Calculated properties

PBEsol run on Rh4Sn3Pb5 (space group #215) (remark: doubtful) finished: ΔH_mix relative to RhSn2 (Fm-3m) and RhPb2 (Fm-3m) = 20.28 meV atom⁻¹